DFT results

| Compound | Symmetry | System | Theory | Theoretical band gap [eV] | experiment |
|---|---|---|---|---|---|
| orthorhombic TaAlN2O | Fmmm | - | PBEsol | 0.00 | - |
| HfMoCN | P3m1 | -3.6% biaxial strain in the (0001) plane | SCAN | 0.00 | - |
| trigonal Pb3Mg3S5Se | P3m1 | - | HSE06@PBE | 0.91 | - |
| In2NP | P3m1 | +1.6% uniaxial strain along [1-100] | PBE+D3 | 0.00 | - |
| YCl3 | P63/m | at 3 GPa | PBEsol | 4.07 | - |
| monoclinic ordered Hf0.5Zr0.5O2 | Pc | under biaxial strain of -0.5% in the (010) plane | HSE06@PBE | 5.71 | - |
| CoZnAsBr | R3m | +2.4% biaxial strain in the (0001) plane | PBE | 0.00 | - |
| Cs2NaAlCl6 | Fm-3m | -2% biaxial strain in the (001) plane | PBEsol | 4.09 | - |
| orthorhombic GaIn2P3 | Imm2 | - | PBE+D3 | 1.08 | - |
| cubic potassium antimonide | - | - | HSE06 | 1.53 | band gap = 1.4 eV (cubic, p-type photocathode) |
| monoclinic Sn2Cu2AgPd3 | Pm | - | r2SCAN | 0.00 | - |
| orthorhombic Al2YLuO6 | Pmma | Pmma-ordered, unlike-pair fraction 67% | r2SCAN | 5.11 | - |